{"compound": "sinoite (Si2ON2)", "system": "P incorporated on the N sublattice (P_N)", "method": "r2SCAN", "remark": "this charge state isn't settled", "distance from the P atom to its nearest neighbour, Si (charge -4) [Å]": 2.14, "displacement of the P atom from the lattice site (charge -4) [Å]": 2.38}